Calculated properties

At the HSE06 level, the O-Hf pair (Oᵢ–Hf_Zr) in m-zirconia (charge +1, spin 1/2, about C1 symmetry, nucleus: Zr with 8 O at 2.07 to 2.58 Å, 2.58 Å from the atom with the most spin) (remark: this charge is never the stable one; the isotropic part is numerically unsure by about 3 MHz; the isotropic part lacks core polarization) shows a ⁹¹Zr hyperfine interaction tensor eigenvalue closest to zero of 3.13 MHz, an A(⁹¹Zr) principal value (middle in magnitude) of 3.29 MHz and an A(⁹¹Zr) principal value (largest in magnitude) of 3.50 MHz.